{"formula": "ZrRuAl", "sg": "P31m", "xc": "r2SCAN meta-GGA", "density of states within about 0.4 eV of the Fermi level [states/eV per atom]": 0.649}
{"formula": "HfTiP", "sg": "P31m", "case": "neutral vacant phosphorus site (Va_P) (next to 6 Hf and 3 Ti), 27-atom cell", "xc": "HSE06 hybrid DFT", "density of states within about 0.4 eV of the Fermi level [states/eV per atom]": 0.473}
{"formula": "YZn6Ga2", "sg": "P4/mmm", "xc": "HSE06 hybrid DFT", "density of states within about 0.4 eV of the Fermi level [states/eV per atom]": 0.196}
{"formula": "V9Te2Se6", "sg": "P1", "xc": "r2SCAN meta-GGA", "density of states within about 0.4 eV of the Fermi level [states/eV per atom]": 0.616}
{"formula": "Sn2HgS3", "sg": "I4/mmm", "case": "neutral sulfur-on-tin antisite (S_Sn), 30-atom cell", "xc": "HSE06 hybrid DFT", "density of states within about 0.4 eV of the Fermi level [states/eV per atom]": 0.262}
{"formula": "Sc2IrNi3", "sg": "R-3m", "case": "lutetium-for-scandium substitution (Lu_Sc), 1 in 8", "xc": "HISS", "density of states within about 0.4 eV of the Fermi level [states/eV per atom]": 0.539}
{"formula": "FePd2Cu", "sg": "P4/mmm", "case": "neutral O interstitial, 32-atom cell", "xc": "HISS", "density of states within about 0.4 eV of the Fermi level [states/eV per atom]": 0.251, "spin polarisation near the Fermi level [%]": -24.52, "net spin moment of the cell [μB]": 30.86, "largest spin moment on one atom [μB]": 3.501}
{"formula": "In15GeN12As4", "sg": "Fmm2", "xc": "r²SCAN+D3(BJ)", "density of states within about 0.4 eV of the Fermi level [states/eV per atom]": 0.076}
{"formula": "MoVSe4", "sg": "Pmma", "case": "neutral Mo vacancy, 24-atom cell", "xc": "r²SCAN+rVV10", "density of states within about 0.4 eV of the Fermi level [states/eV per atom]": 0.398, "spin polarisation near the Fermi level [%]": -13.99, "net spin moment of the cell [μB]": 1.688, "largest spin moment on one atom [μB]": 0.996}
{"formula": "Ca2Cu4ZnGe3", "sg": "P-4m2", "xc": "vdW-DF2", "density of states within about 0.4 eV of the Fermi level [states/eV per atom]": 0.414}
{"formula": "Rb3PtO4", "sg": "I4/mmm", "case": "neutral O vacancy, 32-atom cell", "xc": "r2SCAN meta-GGA", "density of states within about 0.4 eV of the Fermi level [states/eV per atom]": 0.760}
{"formula": "LaIr2Al3", "sg": "Cmcm", "case": "neutral iridium-on-aluminum antisite (Ir_Al) (5-fold site), 24-atom cell", "xc": "r2SCAN meta-GGA", "density of states within about 0.4 eV of the Fermi level [states/eV per atom]": 0.476}
{"formula": "LaCu2GaSn", "sg": "P4/nmm", "case": "neutral Cu-on-La antisite, 30-atom cell", "xc": "r2SCAN meta-GGA", "density of states within about 0.4 eV of the Fermi level [states/eV per atom]": 0.418}
{"formula": "Y10In3Te3", "sg": "P-62m", "xc": "HSE06 hybrid DFT", "density of states within about 0.4 eV of the Fermi level [states/eV per atom]": 0.570}
{"formula": "bcc chromium", "case": "substitutional gallium impurity (Ga_Cr), 1 in 32", "xc": "MVS", "density of states within about 0.4 eV of the Fermi level [states/eV per atom]": 0.679}
{"formula": "CaAu10Ag2", "sg": "P-1", "case": "zinc-for-silver substitution (Zn_Ag), 1 in 4", "xc": "HISS", "density of states within about 0.4 eV of the Fermi level [states/eV per atom]": 0.227}